Simulation summary

Compound; Space group; System; Method; Remark; Result; experiment
BiSF; P4/nmm; -; PET-OMAD-S+D3(BJ) (machine-learned potential); -; "elastic stiffness c44 26.44 GPa; Poisson's ratio (Voigt–Reuss–Hill average) 0.333"; -
Sn3SiO8; C222; -; GGA-PBEsol; -; CBM effective mass 0.26 mₑ; -
cubic Ni7Hg; Fm-3m, #225; -; GGA-PBEsol; -; volume 11.6 Å^3/atom; -
tetragonal W2Ta3Ni; P4/mmm, #123; -; PET-OMat-S (machine-learned potential); -; volume 16.3 Å^3/atom; -
tetragonal YScRh2Te2; P-4m2, #115; -; GGA-PBEsol; -; volume 21.2 Å^3/atom; -
rhombohedral ZnCd3SeTe3; R3m, #160; -; BLYP; doubtful: the gap is so narrow that the bands may be inverted; CBM effective mass 0.05 mₑ; -
orthorhombic CTe2; Pbcn, #60; at 1 GPa; r2SCAN+D3(BJ); -; volume 31.4 Å^3/atom; -
trigonal Ga5AlB2N8; P3m1, #156; at 3 GPa; GGA-PBEsol; -; volume 9.8 Å^3/atom; -
trigonal Bi2Te3; P-3m1, #164; ε_biax = +1% in the (0001) plane; mBEEF; -; direction-averaged hole mass m_h (harmonic mean) 0.418 mₑ; unstrained Bi2Te3 (R-3m): hole mass = 0.21 m_e (300 K)
hexagonal SnMgSeTe; P6_3mc, #186; -; r2SCAN+rVV10; doubtful; CBM effective mass 0.43 mₑ; -
orthorhombic MoMn3; Cmcm, #63; -; LDA; -; "density of states within about 0.2 eV of the Fermi energy 1.301 states/eV per atom; spin polarization near E_F 59.59 %; maximum local spin moment 2.164 μB"; -
hexagonal FeCo3; P6_3/mmc, #194; -; PET-OMat-S (machine-learned potential); -; "isotropic shear modulus μ (Hill approximation) 71.95 GPa; VRH Young's modulus 184.7 GPa; elastic stiffness c11 268.5 GPa; elastic stiffness c12 129.9 GPa; elastic stiffness c13 59.10 GPa; elastic stiffness c33 254.6 GPa"; -
tetragonal Cd3PbS3Se; P4/mmm, #123; -; r²SCAN; -; volume 22.7 Å^3/atom; -
monoclinic Pd4InGa5; Cm, #8; -; AM05; -; density of states within about 0.2 eV of the Fermi energy 0.296 states/eV per atom; -
triclinic C6H6AlIO2; P-1, #2; -; HSE06+D3; doubtful; CBM effective mass 4.25 mₑ; -
cubic perovskite LaFeO3; -; -; LDA; doubtful: it includes the strain energy of another functional's geometry; energy per atom referenced to the P4/mbm structure -28.98 meV per atom; -
Heusler NbCo2Al; -; uniaxially strained by -1% along [001]; PET-OMat-S (machine-learned potential); -; "energy relative to the unstrained structure 0.946 meV per atom; uniaxial stress (tension positive) -2.316 GPa"; -
tetragonal V4Co5P5; I-4, #82; -; r²SCAN; -; CBM effective mass 0.90 mₑ; -
tetragonal Sc3CoAg2; P4/mmm, #123; -; PET-OMat-S (machine-learned potential); without LO-TO splitting; highest optical phonon frequency at Γ 255 cm⁻¹; -
RbKCdO2; I4mm; -; HSE06+BSE; -; "binding energy of the lowest zero-momentum exciton 1.351 eV; photon energy of the first optically allowed exciton resonance 2.326 eV; E_onset (α = 10 μm⁻¹) 2.212 eV"; -
rhombohedral Mg4Mn3S6Se; R3m, #160; with the lattice vectors of Mg4Hg3S6Se; HSE; -; "average nearest-neighbour interatomic distance 2.502 angstrom; average distance from the Mn site to its 4 nearest neighbors 2.518 angstrom"; -
tetragonal Ti5Mo4Ni; P4/mmm, #123; -; MACE-MPA-0 (machine-learned potential); without LO-TO splitting; highest optical phonon frequency at Γ 248 cm⁻¹; -
monoclinic Mg3WN4; C2/m, #12; ε_biax = +1% in the (001) plane; mTASK; -; CBM effective mass 1.35 mₑ; -
monoclinic C4H7BrAtNS2; Cc, #9; -; GGA-PBEsol; doubtful: the cell isn't fully relaxed; direction-averaged hole mass m_h (harmonic mean) 2.841 mₑ; -